Calculated properties

| compound | symmetry | system | functional | remark | result | lab value |
|---|---|---|---|---|---|---|
| WScMg2S3O3 | P1 | - | HISS | - | density of states within about 0.4 eV of the Fermi level 0.206 states/eV per atom | - |
| ordered In0.25Al0.75As | Amm2 | - | r2SCAN | - | volume 24 Å³/atom | - |
| Ca2O2Cl3 | C2/m | - | r2SCAN | - | volume 22 Å³/atom | - |
| Sr4P2HBr | R-3m | - | PBEsol | - | shear modulus (Hill average) 18.38 GPa; Young's modulus (Hill average) 45.41 GPa; elastic constant C11 64.97 GPa; elastic constant C12 23.30 GPa; elastic constant C13 18.60 GPa | - |
| InS | Pnnm | - | r2SCAN | - | lowest optical phonon at the zone centre (negative if imaginary) 41.43 cm⁻¹; mean lattice thermal conductivity at 300 K 6.261 W/(m K); mean lattice thermal conductivity at 300 K with a single isotope of each element 6.276 W/(m K) | - |
| RuTiHf2N4 | P2/m | - | MACE-MPA-0 (machine-learned potential) | - | bulk modulus 193 GPa | - |
| MgGa2PbN4 | I-42m | - | PBEsol | - | lowest optical phonon at the zone centre (negative if imaginary) 133.9 cm⁻¹; mean lattice thermal conductivity at 300 K 47.48 W/(m K); lattice thermal conductivity across the c axis at 300 K 48.66 W/(m K); lattice thermal conductivity along the c axis at 300 K 45.13 W/(m K); mean lattice thermal conductivity at 300 K with a single isotope of each element 49.85 W/(m K) | - |
| Pd2LaBaAs2 | P-3m1 | - | r2SCAN | - | resistivity from phonons at 300 K (in the basal plane) 17.18 μΩ cm; resistivity from phonons at 300 K (along c) 1060 μΩ cm; electron-phonon coupling constant λ 0.268; electrons' mean free path at 300 K 11.79 nm | - |
| HfSiCSn | R3m | in the GeSiCSn lattice | PBEsol | - | lowest optical phonon at the zone centre (negative if imaginary) -156.3 cm⁻¹ | - |
| TiSiC2 | P-4m2 | - | mBJ | - | hole mass (harmonic mean over directions) 0.869 m_e | - |
| 3R-GaSe | - | - | rVV10 | without LO-TO splitting | highest zone-center phonon 287 cm-1 | highest zone-centre phonon = 307.4 cm⁻¹ (γ, single crystal, 298 K, A1 mode, Raman scattering) |
| Al3InP3As | Pmm2 | at a pressure of 4.5 GPa | GFN1-xTB (tight binding) | - | volume 21 Å³/atom | - |
| SnTiS4 | P3m1 | (0001) in-plane biaxial strain of -2% | HSE06+D3(BJ) | - | calculated band gap 1.0 eV | - |
| CdZnS2 | P-4m2 | +1.6% uniaxial strain along [001], other dimensions held | r2SCAN | - | mean distance to the nearest neighbour 2.411 Å; shortest distance from Zn to its first shell of neighbours 2.367 Å; longest distance from Zn to its first shell of neighbours 2.367 Å | - |
| SrO4Br2 | Ccce | - | r2SCAN+D3(BJ) | - | volume 17 Å³/atom | - |
| Ga2Ag2S3Te | C2 | - | PBEsol | doubtful | mean electronic relative permittivity 8.796; long-wavelength refractive index (mean over directions) 2.966 | - |
| PtK2Te2 | Cmc21 | - | r2SCAN+D3(BJ)-ATM | - | formation energy -0.9 eV/atom | - |
| Hg3Sn2Se2Te3 | R3m | - | PBEsol | - | volume 27 Å³/atom | - |
| In2PAs | Pmc21 | - | r2SCAN | - | lowest optical phonon at the zone centre (negative if imaginary) 44.80 cm⁻¹ | - |
| Ru2Co2Ni | P2/m | -3% biaxial strain in the (001) plane | LDA | - | density of states within about 0.2 eV of the Fermi level 1.284 states/eV per atom; spin polarisation near the Fermi level -24.49 %; largest spin moment on one atom 1.660 μB | - |
| PtAg2SrGe | I4mm | - | PET-OMat-S (machine-learned potential) | - | shear modulus (Hill average) 21.30 GPa; Young's modulus (Hill average) 57.82 GPa; elastic constant C11 85.34 GPa; elastic constant C12 49.39 GPa; elastic constant C13 60.71 GPa; elastic constant C33 104.4 GPa | - |
| RbMoSeO6 | P312 | - | MACE-MPA-0 (machine-learned potential) | - | lowest optical phonon at the zone centre (negative if imaginary) -63.85 cm⁻¹ | - |
| Ti4P5 | I4/m | - | r2SCAN+SOC | - | formation energy -1.0 eV/atom | - |
| Pt2Ir | P-3m1 | - | WC | - | density of states within about 0.2 eV of the Fermi level 1.528 states/eV per atom; mean Fermi velocity 3.914 10⁵ m/s | - |